DFT results

Within r2SCAN+rVV10, La3LiO12Ti4 (Cm) is found to have a bulk modulus of 185 GPa.

Within DFT-LDA, platinum digermanide (Pnnm) is found to have an energy of formation of -0.39 eV/atom.

The (110) surface of zinc-blende InSb (F-43m) was studied in r2SCAN+rVV10, where its ionization energy equals 4.73 eV. In the lab, it shows an ionisation energy of 4.77 eV (single crystal, (110) face, 300 K, p-type, 5e14 cm-3, photoelectric emission).

pyrite-type lead dioxide was studied in hybrid DFT (HSE06), where its calculated band gap equals 0.00 eV. Measurements on PbO2 (β, P42/mnm) find an optical gap of 1.7 eV.

B2HgO6Sn (R-3) was studied in hybrid DFT (HSE06), where its net moment equals 0.00 μB/atom.

Mn5Si3-type pentatitanium trisilicide was studied in anisotropic Eliashberg theory in r2SCAN, where its superconducting temperature by anisotropic Eliashberg theory in r2SCAN, with any correction for spin-orbit coupling equals 0.0 K.

CaGd4N4O (I4/m) was studied in DFT (r2SCAN), where its free path beyond which half of the heat is carried at 300 K by the Boltzmann equation in r2SCAN equals 55.5 nm and its share of the heat-carrying phonons' scattering that is by four-phonon collisions at 300 K by the Boltzmann equation in r2SCAN equals 9.2 %.

cubic spinel Zn2GeO4 (Fd-3m) was studied in DFT (r2SCAN), where its density equals 6.15 g/cm³, its energy above competing phases equals 44 meV/atom and its cohesive energy equals 4.31 eV/atom. Experimentally, Zn2GeO4 (R-3) has a density of 4.823 g/cm³.

Within DFT (PBEsol), a (221)-oriented surface of AlOs (Pm-3m) is found to have a surface energy of 2.83 J/m2.

Gd4Te7 (Pban) was studied in DFT (r2SCAN), where its energy of formation equals -1.48 eV/atom.

Within hybrid DFT (HSE06), Cs2Mg3Te4 (Ibam) is found to have a calculated least direct gap of 3.40 eV and a calculated band gap with spin-orbit coupling of 3.21 eV.

AsCaRb (P4/nmm) was studied in r2SCAN+rVV10, where its volume equals 34.4 Å³/atom.

Within strained cells' levels (r2SCAN, without spin-orbit coupling), CdCuGaS3 (Cm) is found to have an electrons' deformation potential of 5.3 eV.

Within G0W0 from r2SCAN (with r2SCAN's spin-orbit coupling added), CuNa2P (Cmcm) is found to have a calculated least direct gap by G0W0 with spin-orbit coupling of 1.40 eV and a calculated excess of the least direct gap over the band gap by G0W0 with spin-orbit coupling of 0.33 eV.

Ag2CdSnTe4 (I-42m) was studied in QSGW with the vertex, where its band gap by QSGW with the vertex equals 0.80 eV and its least direct gap by QSGW with the vertex equals 0.80 eV.

AgCuInGaTe4 (I-4) was studied in DFT (r2SCAN), where its electron-phonon coupling λ with 0.1 holes per atom in r2SCAN equals 0.24, its logarithmic mean energy of the phonons that couple with 0.1 holes per atom in r2SCAN equals 7.5 meV, its superconducting temperature by anisotropic theory with 0.1 holes per atom in r2SCAN equals 0.0 K and its superconducting temperature with 0.1 holes per atom in r2SCAN equals 0.0 K.

A (100)-oriented surface of InNaTe2 (I4/mcm) was studied in r2SCAN+rVV10, where its ionization energy equals 5.79 eV.

A (211)-oriented surface of cubic perovskite barium zirconate was studied in r2SCAN+rVV10, where its surface energy equals 1.64 J/m2.

MgPt2Ti (P4/mmm) was studied in DFT (r2SCAN), where its energy of formation equals -0.97 eV/atom.

Within strained cells' stresses (r2SCAN), IPZn2 (I-42d) is found to have a longitudinal modulus, as AMSET was given it of 72 GPa.

The (20-1) surface of monoclinic Gd2O3 (C2/m) was studied in DFT (r2SCAN), where its surface energy equals 0.87 J/m2.

Cd5S4Se (R3m) was studied in AMSET without the carriers' screening of phonons (r2SCAN's bands fitted to HSE06's, with spin-orbit coupling), where its share of polar phonons in the pure crystal's scattering of holes at 600 K equals 86 %, its ratio of the best axis's peak power factor with holes at 600 K by AMSET to the worst axis's at that doping equals 8.8, its peak power factor with holes at 600 K by AMSET along the best axis equals 3.7 μW/(cm K²), its conductivity with 10¹⁹ holes per cm³ at 600 K by AMSET equals 12 S/cm and its mobility with 10¹⁹ holes per cm³ at 600 K by AMSET equals 8 cm²/(V s).

YHfZr2N4 (R3m) was studied in DFT (r2SCAN), where its density equals 8.43 g/cm³, its energy above competing phases equals 25 meV/atom, its cohesive energy equals 7.07 eV/atom and its states at Fermi level equals 0.29 per eV per atom.

As2O6Ru (P4_2/mnm) was studied in DFT (r2SCAN), where its energy of formation equals -1.07 eV/atom.